| Crystal | Symmetry | Functional | Result |
|---|---|---|---|
| Sr4PdAg3 | #25 | r²SCAN | average Sr Bader charge 1.30 e; average Pd Bader charge -1.50 e; average Ag Bader charge -1.23 e |
| Y2PO | #59 | r²SCAN | average Y Bader charge 1.82 e; average P Bader charge -2.17 e; average O Bader charge -1.46 e |
| CaAu2Ga | #194 | r²SCAN | average Ca Bader charge 1.45 e; average Au Bader charge -0.93 e; average Ga Bader charge 0.40 e |
| ZrTeS | #160 | r2SCAN+rVV10 | average Zr Bader charge 1.96 e; average Te Bader charge -0.81 e; average S Bader charge -1.15 e |